According to r²SCAN molecular dynamics, one impact of a neutral 15 eV Ar atom on rearranged form of amorphous SiO2 with F (incident along the normal, on a line that passes 0.56 Å from F 1.4 Å below the top and 0.92 Å from Si 2.3 Å below the top, slab at 0 K) (remark: not checked against measurements; the total energy wasn't well conserved; one trajectory, not a mean; a learned potential made the glass) has a kinetic energy E_k of Ar after scattering from the surface of 0.39 eV and a retained energy fraction of reflected Ar of 2.6 %.
According to r²SCAN molecular dynamics, one impact of a neutral 15 eV Ar atom on MoS2 monolayer (incident along the normal, on a line that passes 1.44 Å from S at the top and 1.89 Å from S at the top, slab at 0 K) (remark: not checked against measurements; one trajectory, not a mean) has a kinetic energy E_k of Ar after scattering from the surface of 5.76 eV, a retained energy fraction of reflected Ar of 38.4 %, a final polar angle of the scattered Ar atom relative to the surface normal of 4 degrees and a scattering angle of reflected Ar relative to the incident direction of 176 degrees.
At the r²SCAN molecular dynamics level, one impact of a neutral 25 eV Ar atom on fluorinated monoclinic HfO2(-111), with 18.3 F per nm² (incident along the normal, aimed at a point 0.1 Å from the highest Hf atom, on a line that passes 0.54 Å from F 1.8 Å above the top and 0.10 Å from Hf at the top, slab at 0 K) (remark: not checked against measurements; one trajectory, not a mean) shows a kinetic energy E_k of Ar after scattering from the surface of 3.50 eV, a retained energy fraction of reflected Ar of 14.0 %, a final polar angle of the scattered Ar atom relative to the surface normal of 41 degrees and a scattering angle of reflected Ar relative to the incident direction of 139 degrees.
According to r²SCAN molecular dynamics, one impact of a neutral 50 eV Ar atom on clean Cu(111) (incident along the normal, aimed at a point 0.1 Å from the middle of the widest gap between the top atoms, on a line that passes 1.36 Å from Cu at the top and 1.47 Å from Cu at the top, slab at 0 K) (remark: not checked against measurements; one trajectory, not a mean) has a kinetic energy E_k of Ar after scattering from the surface of 2.97 eV, a retained energy fraction of reflected Ar of 5.9 %, a final polar angle of the scattered Ar atom relative to the surface normal of 7 degrees and a scattering angle of reflected Ar relative to the incident direction of 173 degrees.
At the r²SCAN molecular dynamics level, one impact of a neutral 36 eV Ar atom on graphite(0001) (incident along the normal, aimed at a point 0.1 Å from the highest C atom, on a line that passes 0.10 Å from C at the top and 1.36 Å from C at the top, slab at 0 K) (remark: not checked against measurements; one trajectory, not a mean) shows a kinetic energy E_k of Ar after scattering from the surface of 7.75 eV, a retained energy fraction of reflected Ar of 21.5 %, a final polar angle of the scattered Ar atom relative to the surface normal of 2 degrees and a scattering angle of reflected Ar relative to the incident direction of 178 degrees.
According to r²SCAN molecular dynamics, one impact of a neutral 25 eV Ar atom on rearranged NH2/NH-functionalized a-Si3N4 surface (incident along the normal, on a line that passes 1.32 Å from N 3.1 Å below the top and 1.86 Å from N 2.8 Å below the top, slab at 0 K) (remark: not checked against measurements; one trajectory, not a mean; a learned potential made the glass) has a kinetic energy E_k of Ar after scattering from the surface of 3.48 eV, a retained energy fraction of reflected Ar of 13.9 %, a final polar angle of the scattered Ar atom relative to the surface normal of 33 degrees and a scattering angle of reflected Ar relative to the incident direction of 147 degrees.
According to r²SCAN molecular dynamics, one impact of a neutral 25 eV Ar atom on initially clean buckled-dimer Si(100)-p(2×2) with 10.2 Cl atoms added per nm² (incident along the normal, on a line that passes 1.95 Å from Cl 1.1 Å below the top and 1.75 Å from Si 4.3 Å below the top, slab at 0 K) (remark: not checked against measurements; one trajectory, not a mean) has a kinetic energy E_k of Ar after scattering from the surface of 2.45 eV, a retained energy fraction of reflected Ar of 9.8 %, a final polar angle of the scattered Ar atom relative to the surface normal of 24 degrees and a scattering angle of reflected Ar relative to the incident direction of 156 degrees.